DFT results

1. ordered Hf₀.₅Zr₀.₅O₂ (Pc, No. 7), yttrium-nitrogen pair (Y_Zr–N_O), polar orthorhombic phase, Hf and Zr in alternate (001) planes, charge +2, at a 3-fold site of O, C1 symmetry, local vibrational mode: the only one: r²SCAN (remark: its lab check passed, but had no case like this; the structure may be metastable in r2SCAN) isotope shift of the harmonic wavenumber (¹⁵N in place of ¹⁴N at the defect's N) -20.5 cm-1